We ran TPSS on TiIrCoAl in F-43m, no. 216 (cell parameters taken from HfIrCoAl) and found that its magnetic moment per atom is 0.2 μ_B/atom.

When FeCo2NiB2 in Fmm2, no. 42 is calculated with LDA, the magnetic moment per atom is 0.6 μ_B/atom.